Simulation summary

r2SCAN+rVV10 predicts that a single Se atom on suspended monolayer h-BN with a tetravacancy formed by removing one N and its three nearest neighbours, its 6 edge atoms substituted by O (remark: r2SCAN+rVV10 missed the one such barrier measured; the atom probably desorbs more easily than it passes) has a through-sheet diffusion barrier measured from the landing position of 1.32 eV.
rev-vdW-DF2 on r2SCAN+rVV10 geometries gives one F atom on free-standing graphene with a divacancy whose 4 rim atoms each carry one H (remark: r2SCAN+rVV10 missed the one such barrier measured; the highest hop lies on one face, not in the crossing; partly strain, at r2SCAN+rVV10's lattice constant) a through-sheet diffusion barrier measured from the landing position of 1.70 eV, a transition-state energy for permeation relative to the free atom of -1.09 eV, an energy at the through-sheet transition state with respect to half a F2 molecule of 0.09 eV and a TS energy for passing through the layer relative to the pristine-layer adatom of 0.80 eV.
HSE06+rVV10 on r2SCAN+rVV10 geometries predicts that Ga adatom on free-standing single-layer 1T-PtSe2 with a V_Pt monovacancy (remark: not checked against measurements; a trap on the path costs more to leave; from below, a trap on the path costs more to leave; leaving the opening costs more) has an energy barrier for penetration through the sheet from above, measured from the landing site of 0.10 eV and an activation energy for passing through the sheet from below, starting from the landing site of 1.55 eV.
RPBE on r2SCAN+rVV10 geometries gives single Sc atom on free-standing ML 1H-MoSe2 with one empty Se column (remark: not checked against measurements; leaving the opening costs more) a through-plane migration barrier across the sheet from the landing site of 2.43 eV.